HSE06 predicts that a (100)-oriented surface of copper indium telluride CuInTe2 (No. 31) (6.6 Å slab) has an E_vac − E_VBM of 5.25 eV. HSE06 gives a (110)-oriented surface of magnesium carbide MgC2 (No. 136) (13.9 Å slab) an E_vac − E_VBM of 7.25 eV. rMS-RPBEl predicts that a 2D form of SnZrS3Se (No. 31) (1-layer slab) (remark: doubtful) has an E_vac − E_VBM of 6.31 eV. HISS+SOC gives a (11-20)-oriented surface of Cd4S3Te (No. 160) (8.5 Å slab) an E_vac − E_VBM of 6.23 eV. vdW-DF3-opt1 gives a (010) slab of gallium aluminum nitride GaAl2N3 (roughly 14 Å in thickness, corresponding to a {110} face of the cubic parent) an E_vac − E_VBM of 6.01 eV. HSE06 predicts that a (010)-oriented surface of AgSbSe (No. 62) (6.4 Å slab) has an E_vac − E_VBM of 5.35 eV. HSE06 gives a (010)-oriented surface of Al3In2P4Sb (No. 8) (8.2 Å slab) an E_vac − E_VBM of 5.82 eV. r2SCAN predicts that a (010)-oriented surface of iron niobium oxide Fe2Nb2O7 (No. 12) (8.1 Å slab) has an E_vac − E_VBM of 4.85 eV. HISS predicts that a (110) slab of Rb2TeO2F4 (thickness ≈ 10 Å, indexed as {10-10} in the underlying hexagonal cell, Cs substituted for the outermost Rb) has an E_vac − E_VBM of 7.45 eV. HSE06 gives a (001)-oriented surface of Ag2SrGeS4 (No. 23) (11.4 Å slab) an E_vac − E_VBM of 5.62 eV. r2SCAN predicts that a (10-10)-oriented surface of Sn2Pb2S3Se (No. 166) (4.8 Å slab) has an E_vac − E_VBM of 4.59 eV. optB86b-vdW predicts that a sheet of Sb2Te5 (C2/m) (1 layer) has an E_vac − E_VBM of 5.33 eV. HISS predicts that a (010) slab of magnesium cadmium zinc telluride MgCdZn3Te5 (slab thickness of about 9 Å, indexed in the ordered cell, Te atoms nearest the surface replaced with Se) has an E_vac − E_VBM of 6.26 eV. HLE16 gives a (100)-oriented surface of Al2GaP2Sb (No. 119) (4.0 Å slab) an E_vac − E_VBM of 6.12 eV. PBEsol predicts that a (010)-oriented surface of BaSI (No. 12) (6.4 Å slab) has an E_vac − E_VBM of 4.53 eV. r²SCAN+rVV10 gives a (010)-oriented surface of sodium thallium iodide Na4TlI5 (No. 71) (13.2 Å slab) an E_vac − E_VBM of 5.74 eV.